First-principles data

Within DFT-r2SCAN, an In atom (bonded to 6 O; 3.95 Å from the defect) at interstitial H (charge +1; as a hydroxyl; nearest metals Ga at 2.3 Å, Zn at 2.4 Å, Ga at 2.5 Å, Zn at 2.7 Å and Ga at 2.9 Å) in amorphous In-Ga-Zn oxide (In:Ga:Zn = 1:2:1) (remark: such values missed their lab check, which had only other elements; a learned potential made the glass) is found to have a QCC C_Q for In-115 of 100 MHz and an asymmetry parameter of the nuclear quadrupole interaction of 0.72.
An In atom (bonded to 5 O; to 6 O without the defect; 2.47 Å from the defect) at an O vacancy (charge 0; the missing O was bonded to 2 In and 1 Ga; nearest metals In at 1.5 Å, Ga at 1.7 Å, In at 2.5 Å, Zn at 3.2 Å and In at 3.5 Å) in low-density amorphous InGaZnO<sub>4</sub> (5.53 g/cm³) was studied in DFT-r2SCAN (remark: such values missed their lab check, which had only other elements; a learned potential made the glass), where its QCC C_Q for In-115 equals 173 MHz and its asymmetry parameter of the nuclear quadrupole interaction equals 0.62.